Computed values

PBEsol gives rhombohedral SnSi4C3Ge2 [R3m, rhombohedral] (remark: doubtful: it includes the strain energy of another functional's geometry) a heat of formation of 0.41 eV/atom.

PBEsol gives the (1 0 0) surface plane of orthorhombic La3Sc [Imm2, orthorhombic] (5.4 Å thick film) an avg. NN distance rNN of 3.305 Å, a height difference between the highest and lowest nuclei in the film of 3.681 Å and a minimum interatomic distance of 3.120 Å.

PBEsol+U predicts that Cu substituting for Hf in monoclinic HfO2 [P21/c] (25% Cu) has a total magnetic moment per cell of 1 Bohr magnetons and a maximum site-projected spin moment of 0.327 Bohr magnetons.

LDA predicts that monoclinic SnGeSe2S2 [P2/m, monoclinic] (remark: doubtful: it includes the strain energy of another functional's geometry) has an E_mix (ref. SnGeSe4 and SnGeS4, both P2/m) of 1.066 meV per atom.

MACE-MPA-0 (machine-learned potential) gives monoclinic Ni2Cu3 [C2/m, monoclinic] a lowest zone-center optical phonon frequency (negative if imaginary) of 128.6 cm-1.

PBE+D3(BJ) gives MoReS4 [Pm] a heat of formation of -0.72 eV/atom.

PBE gives the (0001) surface plane of corundum-type Ti2O3 (9.3 Å thick film) an E_surf of 1.64 J/m2.

PBE predicts that the (1 1 0) surface plane of zinc-blende BAs (16.9 Å thick film) has an E_vac − E_VBM of 4.98 eV.

PBEsol predicts that monoclinic Hf3Ta5C5 [Cm, monoclinic] has a heat of formation of -0.72 eV/atom.

MACE-MPA-0 (machine-learned potential) gives Ga substituting for Fe in Ni3Fe [I4/mmm] (1 in 8) a substitution energy of -0.56 eV.

PBE gives an Al_In center (6-fold site) in rhombohedral Ni3In2S2 [R-3m, rhombohedral] (substituted fraction x = 1/8) a lattice constant a of 5.426 Å, a cell length c of 13.47 Å, a mean dopant-site bond length (CN = 6) of 2.615 Å and an atomic volume change ΔΩ/Ω0 of -1.712 %.

PBEsol gives the (100) surface of Pb3Cd2Te5 [C2/m] (19.2 Å film) an E_vac − E_CBM of 4.47 eV.

PBEsol predicts that cubic CsKSnCl6 [F-43m, cubic] (remark: doubtful: the cell and its end members may not have kept one structure) has an E_mix (ref. Cs2SnCl6 and K2SnCl6, both Fm-3m) of 3.889 meV per atom.

PBE gives a (111) film of Au (about 12 Å thick, with Pt for the outermost Au) an avg. NN distance rNN of 2.860 Å, a thickness d from the bottommost to the topmost atom of 9.267 Å and a nearest-neighbour separation between a substitutional atom and the host film of 2.848 Å.

PET-OMat-S (machine-learned potential) gives a Ta_Mo center in cubic MoRu2Al [Fm-3m, cubic] (substituted fraction x = 1/8) a substitution energy of -1.71 eV.

LDA predicts that Fe substituting for Al in AlGaP2 [P-4m2] (25% Fe) has a lattice constant a of 3.786 Å, a cell length c of 5.342 Å, a mean dopant-site bond length (CN = 4) of 2.158 Å and an atomic volume change ΔΩ/Ω0 of -3.500 %.